Crystal  Symmetry  Case  Method  Remark  Result
MoVC2  P-3m1  (10-10) surface, 5.0 Å film  LDA  -  density of states within about 0.2 eV of the Fermi level 0.445 states/eV per atom
monoclinic cobalt ditelluride (CoTe2)  C2/m  -  MS-PBEl  -  density of states within about 0.2 eV of the Fermi level 0.383 states/eV per atom
tetragonal InNbTi2  P4/mmm  -  r2SCAN  -  density of states within about 0.2 eV of the Fermi level 0.952 states/eV per atom; mean Fermi velocity 3.414 10⁵ m/s
hexagonal Ti3AsSe3(0001) surface  P63/m  d_slab = 8.8 Å  HSEsol  -  density of states within about 0.2 eV of the Fermi level 0.682 states/eV per atom
orthorhombic lanthanum cobaltite (LaCoO3)  Pnma  (001)-oriented surface, d_slab = 10.8 Å  r2SCAN+rVV10  -  density of states within about 0.2 eV of the Fermi level 0.175 states/eV per atom; spin polarisation near the Fermi level -54.23 %; largest spin moment on one atom 2.245 μB
PtGaAl4  I41/amd  (110) surface, 8.4 Å film  r2SCAN  doubtful  density of states within about 0.2 eV of the Fermi level 0.364 states/eV per atom
rhombohedral Ti3ZrTe8  R-3m  two-dimensional (2D) nanosheet, 2L  r2SCAN+D3(BJ)  doubtful  density of states within about 0.2 eV of the Fermi level 0.295 states/eV per atom
hexagonal PdCo3(0001) surface  P63/mmc  d_slab = 8.2 Å  PBEsol+SOC  -  density of states within about 0.2 eV of the Fermi level 0.893 states/eV per atom; largest spin moment on one atom 1.837 μB; largest orbital moment on one atom, in size 0.089 μB
tetragonal Au3Ni  P4/mmm  -  LDA  -  density of states within about 0.2 eV of the Fermi level 0.546 states/eV per atom; mean Fermi velocity 5.358 10⁵ m/s
tetragonal Rh2LaP2(100) surface  P4/nmm  d_slab = 6.2 Å  r2SCAN  -  density of states within about 0.2 eV of the Fermi level 0.494 states/eV per atom
tetragonal FeNb2(100) surface  I4/mmm  d_slab = 4.7 Å  r2SCAN  -  density of states within about 0.2 eV of the Fermi level 0.922 states/eV per atom; spin polarisation near the Fermi level 8.20 %; largest spin moment on one atom 2.817 μB
Rh3Pt  P63/mmc  (0001) surface, 4.4 Å film  r2SCAN+SOC  doubtful  density of states within about 0.2 eV of the Fermi level 1.531 states/eV per atom
ZrV2B2  I4/mmm  -  LDA  -  density of states within about 0.2 eV of the Fermi level 0.510 states/eV per atom
RhPd  -  (11-20) film, about 10 Å thick, with Li for the outermost Pd  PBEsol  -  density of states within about 0.2 eV of the Fermi level 1.567 states/eV per atom
HfZrCoSi2  C2/m  (010) surface, 7.7 Å film  BEEF-vdW  -  density of states within about 0.2 eV of the Fermi level 0.945 states/eV per atom
tetragonal Cu3ScY2(101) surface  P4/mmm  d_slab = 15.9 Å  r2SCAN  -  density of states within about 0.2 eV of the Fermi level 0.691 states/eV per atom
monoclinic SnTaSe4  C2/m  two-dimensional (2D) nanosheet, 1 monolayer  LDA  -  density of states within about 0.2 eV of the Fermi level 0.443 states/eV per atom
tetragonal Ru2MoTi3  P4/mmm  -  BLYP  -  density of states within about 0.2 eV of the Fermi level 0.723 states/eV per atom
hexagonal PdLaMg(10-10) surface  P-62m  d_slab = 19.8 Å  rev-vdW-DF2  -  density of states within about 0.2 eV of the Fermi level 0.805 states/eV per atom
hexagonal BiInSc4N2(11-20) surface  P-6m2  d_slab = 4.9 Å  r2SCAN  -  density of states within about 0.2 eV of the Fermi level 0.842 states/eV per atom
cubic SnSc3(111) surface  Pm-3m  d_slab = 5.1 Å  rev-vdW-DF2  -  density of states within about 0.2 eV of the Fermi level 1.588 states/eV per atom
orthorhombic NiIr2Ca2  Immm  -  PBEsol  -  density of states within about 0.2 eV of the Fermi level 0.566 states/eV per atom
Rh4InSn6  I-42m  (100) surface, 10.3 Å film  HISS  -  density of states within about 0.2 eV of the Fermi level 0.279 states/eV per atom
tetragonal La2Mg  P4/mmm  -  r2SCAN+SOC  -  density of states within about 0.2 eV of the Fermi level 1.195 states/eV per atom
SrZn  Pnma  (001) surface, 12.4 Å film  optB88-vdW  doubtful  density of states within about 0.2 eV of the Fermi level 0.923 states/eV per atom
Sc5GeS4  -  (110) film, about 12 Å thick ({210} on the underlying cubic axes), with In for the outermost Sc  r2SCAN  -  density of states within about 0.2 eV of the Fermi level 0.214 states/eV per atom
Au4Nb  -  thin (0001)-oriented layer, approx. thickness: 12 Å, orientation: {111} (parent cubic basis)  WC  -  density of states within about 0.2 eV of the Fermi level 0.496 states/eV per atom
tetragonal Cu4Mo  I4/mmm  -  PBEsol  -  density of states within about 0.2 eV of the Fermi level 0.414 states/eV per atom
CaMg2Y3  P4/mmm  -  HSE06  -  density of states within about 0.2 eV of the Fermi level 0.820 states/eV per atom
CoPtNi3  I4mm  (110) surface, 3.6 Å film  r2SCAN  -  density of states within about 0.2 eV of the Fermi level 1.073 states/eV per atom; spin polarisation near the Fermi level -72.39 %; largest spin moment on one atom 2.086 μB
Co2Mo  -  thin (001)-oriented layer, ~8 Å slab cut parallel to {0001} of the hexagonal parent structure, with Ru occupying the outermost Co sites  PBEsol  -  density of states within about 0.2 eV of the Fermi level 1.086 states/eV per atom
orthorhombic Al2Ti  Pmmn  -  HSE06  -  density of states within about 0.2 eV of the Fermi level 0.428 states/eV per atom